Calculated properties

compound & symmetry & system & functional & mean strain normal to the load axis [%] \\
\hline
trigonal Fe₈Mo₃Ti & #156 & -0.5% [0001] uniaxial strain & DFT (LDA) & 0.149 \\
rhombohedral TiFe₂BaO₆ & #146 & -1% [0001] uniaxial strain & DFT (r2SCAN) & 0.236 \\
NiAs-type PtSn & P63/mmc & -1% uniaxial strain along [1-100] & DFT (PBEsol) & 0.401 \\
rhombohedral GaIn₄Sb₅ & #160 & -0.5% [112̄0] uniaxial strain & DFT (PBE) & 0.133 \\
tetragonal Ruddlesden-Popper Hf₂Sr₃O₇ & - & +1% [110] uniaxial strain & DFT (PBEsol) & -0.280 \\
tetragonal SnZrTi₂O₈ & #82 & +1.2% [001] uniaxial strain & DFT (PBEsol) & -0.230 \\
hexagonal CuSc₂S₃Se & #187 & -1.5% [112̄0] uniaxial strain & PBE+D3(BJ) & 0.508 \\
hexagonal InTaS₂ & #187 & +1% [11̄00] uniaxial strain & DFT (PBEsol) & -0.157 \\
trigonal SnGeSi₄ & #156 & -0.75% [11̄00] uniaxial strain & DFT (PBE) & 0.151 \\
trigonal MoW₂TaS₈ & #156 & -1.5% [11̄00] uniaxial strain & r2SCAN+D3(BJ) & 0.292 \\
CdHgAsBr & R3m & -1.2% uniaxial strain along [0001] & DFT (PBEsol) & 0.254 \\
rhombohedral SnZrGeSi₃N₈ & #160 & +1.2% [0001] uniaxial strain & DFT (r2SCAN) & -0.228 \\